Computed values

crystal & symmetry & theory & heat capacity per unit mass at constant volume and 298 K [J/(g K)] \\
\hline
orthorhombic LaHf2F11 & Ibam & r²SCAN & 0.422 \\
ilmenite-type ZnSiO3 & R-3 & r²SCAN & 0.582 \\
tetragonal KCoO2 & P4/nmm & r2SCAN+U & 0.632 \\
tetragonal Zn4MnTe4Se & I-4 & r2SCAN+rVV10 & 0.264 \\
trigonal In2VTe4 & P-3m1 & r2SCAN+rVV10 & 0.213 \\
CaMnF6 & R-3 & r2SCAN+U & 0.770 \\
orthorhombic SrTeS3 & Pna21 & r2SCAN+rVV10 & 0.374 \\
orthorhombic CuHgSeCl & Pbam & r²SCAN & 0.253 \\
rhombohedral Mg2TaMoO6 & R3 & r2SCAN+U & 0.445 \\
orthorhombic magnesium germanium nitride & Pna21 & r²SCAN & 0.544 \\
defect chalcopyrite manganese gallium selenide & - & r²SCAN & 0.323 \\
Mg2RuH4 & Cmcm & r²SCAN & 0.631 \\